Computed values

CsClF$_6$ (No. 148), +1.6% biaxial strain parallel to (0001), zero out-of-plane strain by TASK -> calculated min. direct gap 3.994 eV
AuGa (No. 194), using the AuSn cell parameters by PBEsol -> DOS near E$_F$ (about ±0.2 eV) 0.604 states/eV per atom, average Fermi velocity 6.874 10⁵ m/s, unscreened plasma energy averaged over polarisation directions 6.380 eV, basal-plane Drude plasma energy ħω_p 6.729 eV, free-carrier plasma energy in the c direction 5.618 eV, ρ$_{0λ}$ averaged over transport directions 10.37 10⁻¹⁶ Ω m²
Nb2C (P-3m1) by r²SCAN -> average volume per atom 14.1 Å^3/atom
NaHg$_2$AlS$_4$ (No. 121) by PBEsol -> incompressibility 50 GPa
MgAl2SeSTe2 (P1) by PBEsol -> electron effective mass 0.32 m_e
CuAgSn$_8$ (No. 21) by vdW-DF-cx (remark: doubtful: it includes the strain energy of another functional's geometry) -> enthalpy of formation -0.04 eV/atom
LaAuO$_3$ (No. 167) by LDA (remark: doubtful: it includes the strain energy of another functional's geometry) -> enthalpy of formation -1.97 eV/atom
SrIrZnCd (No. 8) by BEEF-vdW -> average volume per atom 25.4 Å^3/atom
Hf2Zr2O (P-3m1) by r²SCAN (remark: without LO-TO splitting) -> highest Γ-point phonon frequency 425 cm-1
NaLiSrSiO$_4$ (No. 82) by r²SCAN -> average volume per atom 11.9 Å^3/atom
Cu$_2$SiSe$_2$Te (No. 44) by PBEsol -> modulus of rigidity (Hill average) 29.94 GPa, Hill-averaged Young's modulus 78.71 GPa, Poisson's ratio (Voigt–Reuss–Hill average) 0.314, polycrystalline longitudinal sound velocity 4.455 km s⁻¹, aggregate shear-wave velocity V$_S$ 2.319 km s⁻¹, Debye temperature from elastic constants 276.1 K
V$_2$Se$_3$ (No. 167) by r²SCAN (remark: not the ground state; doubtful) -> enthalpy of formation -0.75 eV/atom
Zr5Mo (C2/m) by r²SCAN+D3(BJ)-ATM -> DOS near E$_F$ (about ±0.2 eV) 1.210 states/eV per atom
TiMo$_2$S$_5$Se (No. 156) by r²SCAN+D3(BJ) -> average volume per atom 18.6 Å^3/atom
Ta3CuAl2 (Pm) by PBEsol -> DOS near E$_F$ (about ±0.2 eV) 0.575 states/eV per atom, unscreened plasma energy averaged over polarisation directions 3.310 eV, ρ$_{0λ}$ averaged over transport directions 16.94 10⁻¹⁶ Ω m²
SrCaRhGa (R3m) by r²SCAN -> cell length a 4.260 Å, lattice constant c 23.43 Å, crystal density 4.064 g/cc, average distance from each atom to its closest neighbor 2.819 Å